In6P5As in P3m1 was studied in GFN1-xTB (tight binding), where its frequency of the lowest Γ-point optical mode (negative values denote imaginary frequencies) equals 25.58 cm-1.
Within DFT (PBE), tetragonal Zr2Ge2TeO in P4mm, no. 99 (at 5 GPa) is found to have a relative volume change of -4.473 %.